Computed values

When AgBiNi3Sb2 (space group Cm) (uniaxial strain ε = -1.5% along [001]) is calculated with PBEsol, the density of states N(E) averaged over approximately EF ± 0.2 eV is 0.441 states/eV per atom, the energy difference ΔE with respect to the unstrained lattice is 1.394 meV per atom and the uniaxial stress σ (positive in tension) is -1.779 GPa.
When NbMo7 intermetallic (space group P4/mmm) is calculated with LDA, the density of states N(E) averaged over approximately EF ± 0.2 eV is 0.556 states/eV per atom.
When the silver copper sulfide Ag2CuS2 (space group P2_1/c) is calculated with r2SCAN, the density of states N(E) averaged over approximately EF ± 0.2 eV is 0.380 states/eV per atom.
We ran WC on ordered Ga2S2Se0.5Te0.5 (space group C2/m) and found that its density of states N(E) averaged over approximately EF ± 0.2 eV is 0.426 states/eV per atom.
When the zirconium tungsten nitride Zr2W2N3 (space group C2/m) (uniaxial strain ε = -0.8% along [100]) is calculated with HISS, the density of states N(E) averaged over approximately EF ± 0.2 eV is 0.169 states/eV per atom, the energy difference ΔE with respect to the unstrained lattice is 0.846 meV per atom and the uniaxial stress σ (positive in tension) is -2.922 GPa.
We ran LDA on Fe5Ni2 intermetallic (space group C2/m) and found that its density of states N(E) averaged over approximately EF ± 0.2 eV is 1.075 states/eV per atom, its spin polarization near the Fermi level is -30.05 % and its maximum local spin moment is 2.503 Bohr magnetons.
We ran PBEsol on Hf4MnPd3 intermetallic (space group P4/mmm) and found that its density of states N(E) averaged over approximately EF ± 0.2 eV is 0.792 states/eV per atom.
When the terbium platinum silicide TbPt2Si2 (space group I4/mmm) is calculated with LDA, the density of states N(E) averaged over approximately EF ± 0.2 eV is 2.747 states/eV per atom, the spin polarization near the Fermi level is -79.72 % and the maximum local spin moment is 5.820 Bohr magnetons.